DFT results

| formula | case | method | remark | base-10 logarithm of the vapor pressure in Pa at 25 °C | base-10 logarithm of the vapor pressure in Pa at 125 °C | base-10 logarithm of the vapor pressure in Pa at 175 °C | base-10 logarithm of the vapor pressure in Pa at 225 °C | subl. temp. (VP = 1 mmHg) [K] |
|---|---|---|---|---|---|---|---|---|
| solid Ti(C4H10Se)2Cl4 (C4H10Se has SMILES CC[Se]CC) | molecular crystal, space group P21/c, 4 formula units per primitive cell | r²SCAN-D4//rev-vdW-DF2 | the same calculation in rev-vdW-DF2 missed its lab check on differences between like compounds; melting and decomposition are ignored; this method overstates metal-organics' vapor pressures, on average over tenfold | -2.7 | 2.3 | 3.9 | 5.3 | 394 |